{"formula": "BaSrCuO3", "sg": "Imm2", "xc": "LDA", "density of states within about 0.2 eV of the Fermi level [states/eV per atom]": 0.118}
{"formula": "GeSi7", "sg": "P-43m", "case": "P incorporated on the Si sublattice (next to 1 Ge and 3 Si), substitution level 1/28", "xc": "MACE-MPA-0 (machine-learned potential)", "substitution energy [eV]": -0.08}
{"formula": "antiperovskite Sr3SnO", "sg": "Pm-3m", "xc": "HSE06", "calculated band gap [eV]": 0.21}
{"formula": "ZnCdHg2S4", "sg": "P-42m", "xc": "Stillinger-Weber (force field)", "transverse speed of sound in a polycrystal [km/s]": 2.110, "elastic Debye temperature [K]": 244.9}
{"formula": "TaTi3Si3Ge", "sg": "Pmm2", "case": "under -1.2% of biaxial strain in the (001) plane (on the ordered crystal's own axes)", "xc": "PBEsol", "lattice constant a [Å]": 3.533, "lattice constant b [Å]": 4.367, "lattice constant c [Å]": 7.607}
{"formula": "PbRu3O8", "sg": "Cmmm", "case": "neutral O vacancy (next to 1 O, 1 Pb and 2 Ru), 24-site supercell, all Δμ = 0 relative to the elemental phases", "xc": "optB86b-vdW", "remark": "doubtful: it includes the strain energy of another functional's geometry", "formation energy [eV]": 2.47}
{"formula": "In2Ga2AlP5", "sg": "R3m", "xc": "PBE", "lowest optical phonon at the zone centre (negative if imaginary) [cm⁻¹]": 44.90}
{"formula": "MgCu2", "sg": "I4_1/amd", "xc": "r2SCAN+D3(BJ)", "density of states within about 0.4 eV of the Fermi level [states/eV per atom]": 0.379}
{"formula": "Li4C2P3N", "sg": "Amm2", "xc": "PBEsol", "density [g/cm³]": 1.305, "mean distance to the nearest neighbour [Å]": 1.785, "lattice constant a [Å]": 6.539, "lattice constant b [Å]": 6.449, "lattice constant c [Å]": 9.575, "mean distance from N to its nearest neighbour [Å]": 1.223}
{"formula": "Na2TaNbO6", "sg": "R3m", "xc": "optB86b-vdW", "remark": "doubtful", "hole mass (harmonic mean over directions) [m_e]": 1.659}
{"formula": "platinum disulfide", "case": "two-dimensional (2D) nanosheet", "xc": "HSE06", "calculated widest gap near the Fermi level [eV]": 2.687, "calculated gap between filled and empty levels [eV]": 2.687}
{"formula": "In3GaP4", "sg": "P-4m2", "case": "neutral Ga vacancy, (001) biaxial strain ε = +1.6% (indexed on the ordered crystal's axes), 32 atoms per cell, elemental reference states", "xc": "PBE", "formation energy [eV]": 4.05}
{"formula": "InAlN2", "sg": "P3m1", "xc": "PBEsol", "lattice constant a [Å]": 3.318, "lattice constant c [Å]": 16.27}
{"formula": "titanium monosulfide", "sg": "P-6m2", "case": "neutral S vacancy, 36-atom cell, Ti-rich growth conditions", "xc": "PET-OMat-S (machine-learned potential)", "formation energy [eV]": 1.03}
{"formula": "ZnO", "sg": "P42/mnm", "case": "(100) surface, 8.4 Å film", "lab value": "bulk ZnO (P63mc): band gap 3.3 eV (298 K)", "xc": "HSE06@PBE", "calculated smallest direct gap [eV]": 2.795}
{"formula": "ZrSSe", "sg": "P-3m1", "case": "two-dimensional (2D) nanosheet, 1 layer thick", "xc": "PBE+D3(BJ)", "mean distance to the nearest neighbour [Å]": 2.617, "height between the outermost atoms [Å]": 3.262, "lattice constant a [Å]": 3.597}
{"formula": "InGaP2(11-20) surface", "sg": "P3m1", "case": "slab thickness = 6.1 Å", "xc": "PBE", "electron affinity [eV]": 4.40}
{"formula": "In3Ga4AlP8", "sg": "Pm", "case": "Zn incorporated on the Ga sublattice (site 2 of 4), substitution level 1/8", "xc": "PBE", "calculated widest gap near the Fermi level [eV]": 1.043, "calculated gap between filled and empty levels [eV]": 0.000}
{"formula": "TaMoSe2S2", "case": "sheet", "xc": "r2SCAN+rVV10", "remark": "doubtful", "work function [eV]": 5.77}
{"formula": "CuPt-type InAlP2(11-20) surface", "case": "slab thickness = 10.0 Å", "xc": "PBE+D3(BJ)", "ionization potential [eV]": 5.37}
{"formula": "Y4As2S3", "sg": "P-6m2", "xc": "SevenNet-l3i5 (machine-learned potential)", "shear modulus (Hill average) [GPa]": 23.15, "Young's modulus (Hill average) [GPa]": 62.45, "elastic constant C11 [GPa]": 102.7, "elastic constant C12 [GPa]": 66.62, "elastic constant C13 [GPa]": 40.31, "elastic constant C33 [GPa]": 119.9}
{"formula": "titanium monosilicide", "sg": "Cmmm", "case": "neutral B in an interstitial position, 32-atom simulation cell", "xc": "PBEsol", "density of states within about 0.4 eV of the Fermi level [states/eV per atom]": 0.588}
{"formula": "Ge2SiC", "sg": "P-4m2", "case": "neutral antisite C on the Si sublattice, 32-atom simulation cell", "xc": "PBEsol", "density of states within about 0.4 eV of the Fermi level [states/eV per atom]": 0.082}
{"formula": "Zr2NiZnAl2", "sg": "C2/m", "xc": "PBEsol", "formation energy [eV/atom]": -0.44}